Q: What does r2SCAN give for a sheet of Al6Te3Se2S (remark: doubtful)?
A: The electron affinity is 3.62 eV.

Task: estimate the HSE06@PBE result for the (111) surface of antifluorite Li2Te in Fm-3m (11.3 Å film).
Answer: ionization energy 5.04 eV

Task: estimate the r2SCAN result for a V_Si^{0} center in Sn2Ge5Si in No. 160 (32-atom cell).
Answer: density of states within about 0.4 eV of the Fermi level 0.183 states/eV per atom

Q: What does PBEsol give for the (001) face of wulfenite (PbMoO4) in No. 88 (6.0 Å film)?
A: The ionization energy is 7.09 eV.

Q: What does LDA give for the (001) surface of Ta3Nb2 in C2/m (10.3 Å film)?
A: The work function is 3.97 eV.

Task: estimate the PBE result for NbW (001) in No. 11 (15.9 Å film).
Answer: surface energy 2.75 J/m2

Task: estimate the LDA result for a neutral H interstitial in wurtzite AlAs in P63mc (36-atom cell) (remark: doubtful).
Answer: net spin moment of the cell 0.258 μB and largest spin moment on one atom 0.018 μB

Task: estimate the r2SCAN result for the (10-10) surface of SnGe in P63/mmc (7.1 Å film) (remark: doubtful: it includes the strain energy of another functional's geometry).
Answer: surface energy 0.49 J/m2

Q: What does PBE give for Cu2InAl3 in Fmm2 (remark: doubtful: it includes the strain energy of another functional's geometry)?
A: The formation energy is -0.03 eV/atom.

Task: estimate the r2SCAN+D3(BJ) result for MgGeN2 (11-20) in No. 156 (4.9 Å film).
Answer: surface energy 1.65 J/m2

Task: estimate the PBEsol result for LiAgCo2O4 (010) in No. 12 (7.1 Å film).
Answer: mean distance to the nearest neighbour 1.908 Å, distance between the film's outermost nuclei 6.287 Å and shortest distance between two atoms 1.792 Å

Task: estimate the revPBE+D3(BJ) result for InGa3Al2As6 in No. 6 (remark: doubtful: it includes the strain energy of another functional's geometry).
Answer: formation energy -0.28 eV/atom

Q: What does PBE+D3(BJ) give for Cs2SnF6 in P-3m1?
A: The computed smallest direct gap is 5.584 eV.

Task: estimate the PBEsol result for Sr2ZnWO6 (010) in No. 14 (8.5 Å film).
Answer: electron affinity 3.28 eV

Task: estimate the r2SCAN result for a neutral O interstitial in rutile GeO2 in P42/mnm (24-atom cell).
Answer: largest shift of a host atom 0.800 Å

Task: estimate the PBE result for Co9S8 in No. 139.
Answer: density of states within about 0.4 eV of the Fermi level 0.449 states/eV per atom

Task: estimate the HSE06@PBE result for CsKPO3F in No. 62.
Answer: computed band gap 6.57 eV

Q: What does RPBE give for an Ag_Re center in Re2C in No. 194 (1 in 16) (remark: doubtful: it includes the strain energy of another functional's geometry)?
A: The substitution energy is 4.65 eV.

Task: estimate the PBE result for MoCoSi (110) in No. 216 (3.9 Å film).
Answer: density of states within about 0.2 eV of the Fermi level 1.144 states/eV per atom, spin polarisation near the Fermi level -5.48 % and largest spin moment on one atom 0.081 μB

Q: What does PBEsol+U give for Cs2MnS2 in No. 72?
A: The net magnetic moment is 1.00 μB/atom.

Q: What does PET-MAD-S 1.6 (machine-learned potential) give for the (110) surface of Hf4TiN5 in I4/mmm (4.5 Å film)?
A: The surface energy is 1.52 J/m2.

Task: estimate the r2SCAN result for a neutral N vacancy (site 2 of 3) in Sc3InN4 in Pmmm (32-atom cell, from the pure elements) (remark: doubtful: it includes the strain energy of another functional's geometry).
Answer: formation energy 2.84 eV

Q: What does PBE give for Ga3Al2Sb5 (11-20) in No. 160 (8.8 Å film)?
A: The ionization energy is 4.66 eV.

Task: estimate the PBE result for a neutral Sb-on-Te antisite (next to 3 Ge and 3 Te) in hexagonal GeSb2Te4 in R-3m (28-atom cell).
Answer: mean outward shift of the defect site's first shell of neighbours -0.074 Å and largest shift of a host atom 0.176 Å